Crystal & System & Functional & Remark & Shortest distance from the molecule's H to the surface's Si [Å] & Height of the precursor's Ru above the undisturbed layer's top heavy atom [Å] & Net Bader charge of the adsorbed molecule [e] \\
\hline
amorphous SiO2 with 4.1 OH per nm² & bis(2,4-dimethylpentadienyl)ruthenium adsorbed on a full inhibitor layer of acetic acid (bound by AcOH + OH* → C2H3O2* + H2O; 3.4 per nm²), 1.45 nm² cell & r2SCAN+rVV10 & one patch of a glass that a learned potential made; the slab has a lower form & 2.75 & 1.5 & 0.02 \\